Computed values

When Zr(NMe2)4 adsorbed on bare W(110) (intact molecule, surface coverage 0.88 nm^-2) is calculated with vdW-DF2 (remark: at best metastable, as a reacted form is lower in r2SCAN+rVV10), the shortest bond from adsorbate N to surface W is 2.42 Å.